First-principles data

Task: estimate the r2SCAN+D3(BJ) result for a 2D form of HfSSe (C2/c, No. 15) (2 monolayers) (remark: doubtful).
Answer: electron effective mass 0.43 m_e

Q: What does DFT (PBEsol) give for the (010) surface plane of thallium cadmium antimonide (TlCdSb) (Pnma, No. 62) (d_slab = 7.4 Å)?
A: The electron affinity is 4.03 eV.